## NiPdPtCu (P4mm)
r2SCAN results
3d-projected local density of states at the Fermi level per eV per nickel atom: 1.25
4d-projected local density of states at the Fermi level per eV per palladium atom: 0.54
5d-projected local density of states at the Fermi level per eV per platinum atom: 0.61
3d-projected local density of states at the Fermi level per eV per copper atom: 0.22

## Ca3EuI8 (R-3m)
r2SCAN+rVV10 shifted to the HSE06 gap results
ordinary refractive index at 589 nm: 1.89
refractive index n in the crystallographic c direction at λ = 589 nm: 1.86

## Ti5ZnAl2 (I4/mmm)
r2SCAN results
reflectivity for light of wavelength 450 nm: 54 %
reflectivity for light of wavelength 550 nm: 51 %
reflectivity for light of wavelength 633 nm: 55 %
reflectivity for light of wavelength 650 nm: 56 %

## monoclinic Sc6AsP2Te3 (C2/m)
r2SCAN results
CIE 1976 lightness: 64
CIE a*: 2
CIE 1976 b* coordinate: 0.00
CIELAB chroma C*: 2

## RhPt2Zn (Cmmm)
r2SCAN results
worst-axis ρ0λ: 8.25 ×10⁻¹⁶ Ω m²

## BaPb2SnBr8 (P2/m)
r2SCAN+rVV10 results
calculated SOC-corrected minimum direct gap: 2.31 eV

## Pd3In2P (Cmcm)
r2SCAN results
4d-projected local density of states at the Fermi level per eV per palladium atom: 0.25
5s-projected local density of states at the Fermi level per eV per indium atom: 0.082
5p-projected local density of states at the Fermi level per eV per indium atom: 0.35
3p-projected local density of states at the Fermi level per eV per phosphorus atom: 0.44

## orthorhombic LiGdO2 (Pnma)
r2SCAN results
stiffness matrix element C11: 213 GPa
stiffness matrix element C12: 71.1 GPa
stiffness matrix element C13: 92.2 GPa
stiffness matrix element C22: 220 GPa
stiffness matrix element C23: 65.0 GPa
stiffness matrix element C33: 186 GPa